| compound | symmetry | case | theory | result |
|---|---|---|---|---|
| MgMn4Si8O22 | P1 | - | r²SCAN+U | net moment 0.00 μB per atom |
| Rb3ThPu2S6 | C2/m | - | r²SCAN+rVV10 | sizes of spin moments (with spin-orbit coupling, Pu) 4.81 μB; net spin moment (with spin-orbit coupling) 10.68 μB per formula unit |
| K2Sn(OH)6 | R-3, no. 148 | 119Sn Mössbauer spectrum | r2SCAN | isomer shift against CaSnO3 or SnO2 (Sn) 0.10 mm/s; quadrupole splitting (Sn) 0.18 mm/s; field gradient Vzz (Sn) -2.20 ×10²¹ V/m²; field gradient's asymmetry (Sn) 0.00 |
| C16H10S2 | P-1, no. 2 | - | r²SCAN+rVV10 | mean Bader basin volume (C) 12.2 Å³; mean Bader basin volume (H) 6.2 Å³; mean Bader basin volume (S) 25.6 Å³ |